[HSE06 (partly with r2SCAN force constants) + T-matrix and Boltzmann transport] α-Ga2O3 in R-3c, substitutional Si on the Ga site, direction-averaged, defect charge +1, carrier-phonon scattering not included (remark: the same calculation in r2SCAN missed its lab check on dopants that give free carriers; the defect's scattering is probably a little low): κph (T = 300 K, n_def = 1 × 10¹⁷ cm⁻³) = 14.7 W/mK, κL at room temperature with 1 × 10¹⁸ defects/cm³ = 14.7 W/mK, lattice thermal conductivity at room temperature for a defect concentration of 1 × 10¹⁹ cm⁻³ = 14.6 W/mK, 300 K lattice thermal conductivity at a defect density of 1E20 cm-3 = 13.8 W/mK, lattice part of the thermal conductivity at room temperature with 1 × 10²¹ defects per cm³ = 10.3 W/mK
[one-shot HSE06 on r2SCAN+rVV10 orbitals and geometries] a free-standing (111) film of 4 cation layers cut from polar orthorhombic (Pca21) HfO2, polar axis c, with 1 × (F⁻ added on the positive face and O replaced by F on the negative face) per 45 Å² cell (remark: not checked against measurements): γ_surf (mean of both faces, relative to the crystal and free HF and H2O at 0 K) = 0.79 J/m², E_rel w.r.t. bulk monoclinic P21/c, HF(g) and H2O(g) at 0 K = 347.4 meV per cation, bulk energy difference ΔE, parent phase minus monoclinic (P21/c) phase = 71.9 meV per cation, E(modified film + released H2O) − E(bare film + consumed HF), per pair of charges added to the faces = -3.019 eV, ionisation energy change ΔIE from the bare film (bulk band-edge reference, two-face average) = 0.23 eV
[HSE06 on r2SCAN geometries] reduced-density amorphous InGaZnO4 (ρ = 5.24 g cm⁻³), Ga atom (bonded to 4 O; 3.97 Å from the defect) at an O vacancy holding two H (charge +2; as one H on metal and a hydroxyl; the missing O was bonded to 2 In and 2 Zn; nearest metals In at 2.0 Å, In at 2.2 Å, Zn at 2.2 Å, Zn at 2.3 Å and Ga at 3.4 Å) (remark: such values missed their lab check; a learned potential made the glass): ⁷¹Ga QCC (C_Q) = 21.3 MHz
[DFT (r2SCAN)] ferroelectric LiNbO3 in R3c, W on Li's site: shortest W–O bond length, q = +5 = 1.84 Å, W dopant offset from the lattice site at q = +5 = 0.08 Å, shortest W–O bond length, q = +4 = 1.85 Å, W dopant offset from the lattice site at q = +4 = 0.10 Å, shortest W–O bond length, q = -1 = 2.09 Å, W dopant offset from the lattice site at q = -1 = 0.39 Å
[HISS] interstitial O near the interface of SiO2 on Si(001) under 1.5% biaxial compression, 6.0 Å into the amorphous SiO2 from interface 1, bonded to 2 Si at charge 0, bonded to 2 Si at charge -2, Fermi level at the VBM of Si, against O2 molecules (remark: one site in one model; probably a metastable form; not checked against measurements): E_f (q = -1) = 1.97 eV
[PBE0-D3(BJ)//ωB97X-D3(BJ)] the gas-phase dissociative electron attachment e⁻ + IrCl(CO) → IrCl⁻ + CO (remark: not checked against measurements; a ground state's spin is unsure): 0 K thermochemical limit for the reaction = 0.99 eV
[r2SCAN ΔSCF on r2SCAN+rVV10 geometries] clean cubic TaN(100) in a distorted geometry, C atom (in C3H5O2; bonded to 2 O and C) of reacted EtCOOH (split into C3H5O2 (on Ta) and H (on Ta)), adsorption density 0.65 nm⁻² (remark: its lab check passed, but had no case like this; the thin slab distorts; the surface is metastable, as it has a lower form; the slab is probably too thin, so it may be 0.4 eV off; other products may be lower): C 1s binding energy (referenced to the Fermi level, calibrated to one measured line) = 287.63 eV
[ωB97M-V/SMD//B3LYP-D4] the aqueous cleavage of the Si-Cl bond of Si(OSiH3)2(OH)-Cl (a cluster model of SiO2 with leftover Cl) by HF2⁻, 3 further explicit waters, etchant at 1 mol/L, direct path with no adduct (remark: this method missed its lab check): Gibbs free energy of the reactant complex relative to the separated reactants at 25 °C = 20.3 kJ/mol, Gibbs free energy of the transition state (Si–F formation, Si–Cl cleavage) relative to the separated reactants at 25 °C = 36.0 kJ/mol, Gibbs energy ΔG of the post-reactive complex relative to the reactants at infinite separation (25 °C) = -49.2 kJ/mol
[r2SCAN on HSE06 geometries] sinoite (Si2N2O), interstitial H paired with an O-site vacancy, charge -2, spin 1/2, about C1 symmetry, nucleus: Si with 1 O at 1.64 Å and 3 N at 1.70 to 1.74 Å, 4.66 Å from the atom with the most spin: integrated spin magnetization in the atom's Voronoi volume = 0.014 electrons
[DFT (PBEsol)] HfO2:Sr (Pca2₁, 3.12% cation-site substitution, 1.56% of O sites vacant for charge balance), film orientation (111), biaxial strain +1%, one Hf31SrO63 SQS, switching path: uniform, polar ↔ spacer layer swap (remark: not checked against measurements): relative energy of the reversed state (initial state = 0, dopants not redistributed) = 16.3 meV per formula unit, spontaneous polarization Ps (half the switched charge along c) = 48.2 μC/cm2
[rev-vdW-DF2] Ir(cyclo[C(CHCH3)CHCHCHCH])(cod) adsorbed on Si-terminated IrSi(011) (axes b < a < c), cod: 1,5-cyclooctadiene (remark: this method missed its lab check; some starts fell apart, so it may be short-lived): E_f [reference phases: Ir(s), CH4(g), H2(g)] = 13.25 eV
[rev-vdW-DF2] the reaction CH3C(C)C(CH)CH3* → CH3C(C)CCH3* + CH* on Ru/Si-terminated CsCl-type RuSi(110) (remark: this method missed its lab check): activation energy from the adsorbed reactant = 1.33 eV